First-principles data

DFT (r2SCAN) gives a two-dimensional structure of ordered Cd₀.₅Hg₀.₅Br₂ (+3.2% uniaxial strain in its plane, at right angles to a shortest lattice vector) an ionization potential of 7.4 eV.
HSE06@PBE predicts that a two-dimensional structure of Sn₂SO (+2% biaxial strain in its plane) (remark: doubtful) has an ionization potential of 5.5 eV.
HSE06@PBE predicts that a sheet of GeSb2SeTe3 (remark: doubtful) has an ionization potential of 4.6 eV.
DFT (PBE) gives a two-dimensional structure of VReSe₂S₂ (-0.5% uniaxial strain in its plane, at right angles to a shortest lattice vector) (remark: doubtful) an ionization potential of 5.3 eV.
DFT (r2SCAN) predicts that a two-dimensional structure of thallium thiogallate (remark: doubtful) has an ionization potential of 5.8 eV.
DFT (r2SCAN) predicts that a sheet of Ga4TeSSe2 (remark: doubtful) has an ionization potential of 5.8 eV.
hybrid DFT (HSE06) gives a sheet of Zr2S3Se an ionization potential of 6.7 eV.
DFT (PBEsol) gives a two-dimensional structure of ScBiSb₂S₆ (remark: doubtful) an ionization potential of 6.1 eV.
hybrid DFT (HSE06) gives a sheet of Ge4S3Se (on the lattice of Sn4S3Se) an ionization potential of 5.6 eV.
DFT (PBE) gives a sheet of RuNiBr6 an ionization potential of 5.8 eV.
DFT (PBE) predicts that a sheet of BSb (+3.6% biaxial strain in its plane) has an ionization potential of 4.7 eV.
DFT (r2SCAN) predicts that a two-dimensional structure of diantimony trisulfide has an ionization potential of 5.5 eV.
revPBE predicts that a two-dimensional structure of Hf₂Ti₂S₄TeSe₃ (-1.5% uniaxial strain along a shortest lattice vector) (remark: doubtful) has an ionization potential of 5.3 eV.
DFT (PBE) gives a two-dimensional structure of molybdenum(IV) selenide (+2.4% uniaxial strain in its plane, at right angles to a shortest lattice vector, other dimensions held) an ionization potential of 5.4 eV.
DFT-LDA predicts that a two-dimensional structure of ordered WSe₀.₅Te₁.₅ (remark: doubtful) has an ionization potential of 5.2 eV.
HSE06@PBE gives a two-dimensional structure of W₃Se₅S (remark: doubtful) an ionization potential of 5.2 eV.
DFT (PBE) predicts that a two-dimensional structure of lead(IV) fluoride has an ionization potential of 10.5 eV.
HSEsol predicts that a two-dimensional structure of ordered In₀.₅Ga₀.₅Te has an ionization potential of 5.8 eV.
DFT (PBE) predicts that a two-dimensional structure of ordered In₀.₅Ga₀.₅Se (+0.75% biaxial strain in its plane) (remark: doubtful) has an ionization potential of 5.9 eV.
PW91 gives a sheet of TiSSe (on the lattice of ZrSSe) an ionization potential of 5.8 eV.
DFT (PBE) predicts that a two-dimensional structure of germanium(II) selenide has an ionization potential of 4.5 eV.
SCAN predicts that a sheet of HfPtS2Se2 (+0.8% biaxial strain in its plane) (remark: doubtful) has an ionization potential of 6.0 eV.
HSE03 gives a two-dimensional structure of germanium(II) telluride (-0.5% biaxial strain in its plane) an ionization potential of 4.0 eV.
DFT (PBE) predicts that a two-dimensional structure of WMoS₃Se (remark: doubtful) has an ionization potential of 5.8 eV.
DFT (PBE) predicts that a two-dimensional structure of Sn₃S₄Se₂ has an ionization potential of 6.1 eV.
DFT (PBE) predicts that a two-dimensional structure of copper indium disulfide has an ionization potential of 5.7 eV.
HSE06@PBE predicts that a two-dimensional structure of Bi₂Se₂Te has an ionization potential of 6.3 eV.
SCAN predicts that a sheet of SnPtTe4 has an ionization potential of 5.0 eV.
PBE+D3 gives a two-dimensional structure of gallium monosulfide (on the lattice of GaSe) an ionization potential of 6.1 eV.
DFT (r2SCAN) predicts that a sheet of Bi3SbTe6 has an ionization potential of 5.4 eV.
MS2 gives a two-dimensional structure of ordered SnS₀.₅Se₁.₅ an ionization potential of 6.3 eV.
DFT (PBE) predicts that a two-dimensional structure of ordered MoS₁.₅Se₀.₅ (remark: doubtful) has an ionization potential of 6.0 eV.